{"formula": "AsCd2Na2Sn", "sg": "P4mm", "xc": "r2SCAN", "formation energy [eV per atom]": -0.33}
{"formula": "BaSb3", "sg": "Pm-3m", "xc": "r²SCAN+rVV10", "spin polarisation of the current, negative for the minority spin [%]": 0.0}